Simulation summary

compound, symmetry, system, method, remark, result, experimental value
La3CuSiS7, P63, Cu vacancy, r²SCAN with HSE06 band edges, further charges may be stable, number of unpaired electrons (q = +1) 0.00; number of unpaired electrons (q = 0) 1; number of unpaired electrons (q = -1) 0.00, -
coesite (SiO2), C2/c, "F on O's site, site 8f at 0.21 0.46 0.98", HSE06, -, E(+1/0) - E_VBM 5.35 eV; E_CBM - E(+1/0) 2.36 eV; E(0/-1) - E_VBM 5.44 eV; E_CBM - E(0/-1) 2.27 eV, -
Cd2GeP4, Pnma, "point defect O_P, site 4c at 0.1 0.25 0.96", r²SCAN with HSE06 band edges, -, emission linewidth at 300 K for hole capture by the 0 charge state 0.28 eV, -
bulk 2H-tungsten disulfide, P63/mmc, "interstitial Ar diffusion, net charge 0", r2SCAN, "r2SCAN's barrier changed by -0.38 eV from the smaller supercell to the larger, so it may not be converged in the cell's size", (0 0 1) in-plane migration barrier 1.58 eV, -
Ti2InN0.75C0.25, P63/mmc, random alloy, r2SCAN, -, mean atomic volume 14 Å³ per atom, -
magnesium orthoborate, Pnnm, point defect O_i, r²SCAN with HSE06 band edges, -, ZPL position for hole capture by a center of charge -1 3.69 eV; E_rel (h⁺ capture at q = -1) 3.16 eV, -
3R-cuprous aluminate, -, point defect N_O, HSE06, further charges may be stable, E(0/-1) - E_VBM 0.74 eV; E_CBM - E(0/-1) 2.74 eV, -
magnesium aluminate spinel(100) slab, -, "outermost layer a half-occupied layer of Mg, subsurface 2 O", r2SCAN, -, average surface formation energy 1.51 J m⁻²; filled surface-state level above Ev 0.63 eV; energy of the lowest unoccupied surface state below the CBM 1.02 eV; mean direction-averaged surface stress (tensile positive) 2.8 N/m, "MgAl2O4 (spinel, Fd-3m): mean surface energy = 1.8 J/m² (surface enthalpy, derived indirectly, oxide melt solution calorimetry)"
TaFeBa4O8(041) slab, Cmmm, "outermost layer BaO, subsurface a half-occupied layer of Fe and 2 O", r²SCAN+U, -, Δz of surface Ba (positive away from the slab center) -0.07 Å; Δz of surface O (positive away from the slab center) -0.11 Å, -
Fe5CaO7(001) slab, Cmcm, "outermost layer O, subsurface Fe, from the bulk band edges", HSE06, -, conduction band minimum below the vacuum level 3.5 eV, -
C12H6F2N2O4Zn, Fdd2, -, HSE06, -, computed single-layer band gap 4.64 eV, -
Ga3AlO6, R-3, "interstitial H, in the growth that favours it most", r²SCAN with HSE06 band edges, -, ΔHf (EF = E_VBM + Eg/2) 0.72 eV, -
AgYTe2(10-12) slab, P3m1, "outermost layer AgTe, subsurface Y, from the bulk band edges", HSE06, -, conduction band minimum below the vacuum level 3.7 eV, -
4H-silicon carbide, -, "interstitial Ga diffusion, triply positive", RPA+ on r²SCAN's orbitals, this method missed its lab check, activation energy for migration in the (0 0 1) plane 1.63 eV, -
AlPd2Y(10-11) slab, P63/mmc, "outermost layer a half-occupied layer of Al, subsurface Y", r2SCAN, -, azimuthally averaged tensile surface stress 0.8 N/m, -
GaSb0.378As0.622, F-43m, random alloy, r²SCAN+rVV10, -, mean atomic volume 25 Å³ per atom, -